{"formula": "amorphous InGaZnO₄ quenched at 270 K/ps", "case": "Zn atom (bonded to 4 O at 1.93 to 2.04 Å), pristine structure from quench run 2", "xc": "HSE06 on r2SCAN geometries", "remark": "such values missed their lab check; a learned potential made the glass", "QCC C_Q for Zn-67 [MHz]": -23.0}
{"formula": "gas-phase dissociative electron attachment e⁻ + ZrF4(NCMe) → ZrF3(NCMe)⁻ (rearranged) + F", "case": "NCMe: acetonitrile", "xc": "PBE0-D3(BJ)//ωB97X-D3(BJ)", "remark": "not checked against measurements", "thermodynamic energy threshold E_thr at 0 K [eV]": 4.00}
{"formula": "amorphous GaZnO_x (Ga/Zn = 1/1)", "case": "O vacancy (charge +1; the missing O was bonded to 2 Ga and 1 Zn; nearest metals Ga at 1.8 Å, Ga at 1.9 Å, Zn at 2.6 Å, Ga at 3.5 Å and Ga at 3.8 Å)", "xc": "LAK on r2SCAN geometries", "remark": "not checked against measurements; a learned potential made the glass; this form is never the stable one in HSE06", "root-mean-square width of the entire electron spin resonance spectrum arising from indium, gallium and hydrogen hyperfine interactions [mT]": 55.8, "rms EPR linewidth ΔB_rms (whole pattern, In, Ga and H hyperfine structure, top-contributing nucleus left out) [mT]": 25.9, "PR_spin (fraction of cell, ≈160 atoms)": 0.052}
{"formula": "O-precovered Ru(0001) (0.25 ML, hcp sites, 2×2)", "case": "Cl atom (bonded to Mo; one of 2 alike) of intact adsorbed MoOCl4, adsorbed at an areal density of 0.99/nm²", "xc": "r2SCAN ΔSCF on r2SCAN+rVV10 geometries", "remark": "not checked against measurements; at best metastable, as a reacted form is lower", "Cl 2p3/2 binding energy shift relative to Cl bonded to Mo in gas-phase MoOCl₄ (work function of the adsorbate-free surface added) [eV]": -3.08, "initial-state Cl 2p3/2 chemical shift referenced to Mo-bonded Cl in the free MoOCl₄ molecule, after adding the surface's pre-adsorption work function [eV]": -1.11, "final-state term of ΔBE(Cl 2p3/2) vs. Cl bonded to Mo in gas-phase MoOCl₄, after adding the work function Φ of the adsorbate-free surface [eV]": -1.97}
{"formula": "β-ZrF₄(100) surface", "case": "reaction Zr(THF)* + 4 F* → Zr vacancy + ZrF4(THF)(g) at a top Zr atom (originally bonded to 6 F), cell area 1.54 nm²", "xc": "r2SCAN+rVV10", "remark": "not checked against measurements", "energy to desorb the etch product [eV]": 4.07}
{"formula": "surface reaction SiCH₂CHCH₂* → CH₂CHCH₂* + Si* on the Ni-terminated δ-Ni₂Si(100) surface (axes b < a < c)", "xc": "harmonic transition-state theory on r2SCAN+rVV10//rev-vdW-DF2", "remark": "the same calculation in rev-vdW-DF2 missed its lab check on barriers", "log10(k_1/s⁻¹), forward step, T = 200 °C": 1.7, "log10(k_1/s⁻¹), forward step, T = 300 °C": 3.7, "log10(k_1/s⁻¹), forward step, T = 400 °C": 5.2}
{"formula": "short-circuited Ru/wz-Al₀.₆₇Sc₀.₃₃N/Ru heterostructure with all layers (0001)-oriented", "case": "single-domain film 6 cation planes thick, atomically sharp interfaces, less abundant cation ordered in zigzag chains, hexagonal close-packed ruthenium strained to match the film", "xc": "LDA on r2SCAN+rVV10 geometries", "remark": "not checked against measurements; the film is so thin that its interfaces distort its middle", "internal electric field along the film normal (positive along the polarization) [MV/cm]": 3.8}
{"formula": "hydroxylated monoclinic HfO2(-111), with 2.3 terminal OH and 2.3 bridging OH per nm²", "case": "surface O atom (bonded to Hf, and to S of the adsorbate; accepting an H bond from O; 0.2 Å above the adsorbate-free surface's top heavy atom) beside reacted SOCl2 (split into ClOS (on Hf and O) and Cl (on Hf)), coverage 0.76 per nm²", "xc": "r2SCAN on r2SCAN+rVV10 geometries", "remark": "other products may be lower", "O Bader charge (ground state) [e]": -1.32, "O Bader charge (core-hole state, incl. hole charge) [e]": -0.79}
{"formula": "aqueous conversion of [Ce(SO4)(H2O)7]⁺ (dodecahedral, doublet, ligand bound by 1 sulfuryl O) to [Ce(SO4)(H2O)8]⁺ (tricapped trigonal prismatic, doublet, ligand bound by 1 sulfuryl O)", "case": "balanced by liquid water; ligand, in any protonation state: sulfate", "xc": "r2SCAN-D4/SMD//B3LYP-D4 with no outer waters", "remark": "not checked against measurements; Ce's f orbital was held fixed, which can move it by several kJ/mol", "ΔG⦵ at 25 °C [kJ/mol]": 1.3}
{"formula": "sphalerite-structure AlN:(Zn,V) with 8.33 at.% Zn and 4.17 at.% V relative to all cations", "case": "stress-free, Al₄₂Zn₄V₂N₄₈ SQS supercell, one configuration", "xc": "r2SCAN+rVV10", "effective number of nearest neighbors of Al": 3.9, "mean Al bond length [angstrom]": 1.887, "effective number of nearest neighbors of V": 4.0, "mean V bond length [angstrom]": 1.819, "effective number of nearest neighbors of Zn": 3.9, "mean Zn bond length [angstrom]": 2.015}
{"formula": "bcc tungsten", "case": "B interstitial migration, path: the lowest for long-range travel", "xc": "PBEsol", "remark": "this method missed its lab check", "migration volume (positive if pressure raises the barrier) [Å³]": 0.8, "lowest slope of migration energy vs. tensile biaxial strain in the (110) plane among hop orientations [meV/%]": -82, "biaxial strain sensitivity of the activation energy for migration, (110) plane, tension positive, signed maximum over orientations [meV/%]": 105, "minimum strain derivative of the migration barrier over orientations, uniaxial stress along [100] (tensile strain positive) [meV/%]": -95, "largest (most positive) strain coefficient of the migration energy among orientations, under uniaxial tension along [100] [meV/%]": 167}
{"formula": "SiH₃OC(CH₃)(CHC(CH₃)(O)) adsorbate on Cu(111)", "xc": "rev-vdW-DF2", "remark": "this method missed its lab check on binding energies; a lower, chelated state may have been missed; some starts fell apart, so it may be short-lived", "Gibbs free energy change on adsorption (harmonic) at 200 °C and 10 Pa [eV]": 0.56, "Gibbs free energy change on adsorption (harmonic) at 300 °C and 10 Pa [eV]": 0.83, "Gibbs free energy change on adsorption (harmonic) at 400 °C and 10 Pa [eV]": 1.10}
{"formula": "AlIr", "sg": "Pm3̄m, No. 221", "case": "freestanding 1.95 nm thick membrane with (100) surface orientation, made, 13-layer slab, Al-terminated on both sides", "xc": "r2SCAN", "remark": "this method missed its lab check on elements' work functions; the relaxation wasn't fully converged; magnetic here, unlike the bulk, perhaps spuriously", "electron work function [eV]": 4.23}
{"formula": "zinc-blende indium arsenide", "case": "Ca-for-In substitution, 1×10²⁰ cm⁻³ of defects in the -1 charge state, neglecting phonon-carrier scattering", "xc": "r2SCAN + T-matrix and Boltzmann transport", "remark": "this method missed its lab check on dopants that give free carriers; the defect's scattering is probably a little low; the host's gap nearly or wholly closes in this functional", "average inverse relaxation time for phonon-defect scattering at 0.5 THz (force-constant change ΔK only) [ns⁻¹]": 0.41, "average inverse relaxation time for phonon-defect scattering at 1 THz (force-constant change ΔK only) [ns⁻¹]": 49, "average inverse relaxation time for phonon-defect scattering at 1.5 THz (force-constant change ΔK only) [ns⁻¹]": 66, "average inverse relaxation time for phonon-defect scattering at 2 THz (force-constant change ΔK only) [ns⁻¹]": 39}
{"formula": "SiMe3Cl adsorbed on amorphous Al2O3 with 7.2 OH per nm²", "case": "coverage 0.90 × 10¹⁴ cm⁻², molecular state", "xc": "r2SCAN+rVV10", "remark": "one small patch, and a learned potential made the glass; the surface is metastable, as it has a lower form; at best metastable, as a reacted form is lower in r2SCAN+rVV10", "adsorbate charge state from Bader charge analysis (net charge, electron gain negative) [e]": 0.01, "adsorption-induced vacuum level shift [eV]": -0.10}
{"formula": "the aqueous cleavage of the Ga-P bond of Ga(OH)2(H2O)-PH2 (a cluster model of GaP) by acid hydrolysis with H3O⁺", "case": "no further explicit waters, etchant at 1 mol/L, hydrolysis", "xc": "PBE0-D3(BJ)/SMD//B3LYP-D4", "remark": "this method missed its lab check; the change with temperature is unreliable; the metal has fewer neighbors than in many solids, so may react far more easily than its film; the metal may hold too few waters; with so few waters the separated reactants lie too high, so the etchant seems too reactive; ωB97M-V's barriers on metals are below measured ones", "decadic logarithm of the Eyring–Polanyi rate per bond in s⁻¹ at 80 °C with etchant at 1 mol dm⁻³": 2.3, "decadic logarithm of the Eyring–Polanyi rate per bond in s⁻¹ at 160 °C with etchant at 1 mol dm⁻³": 4.2}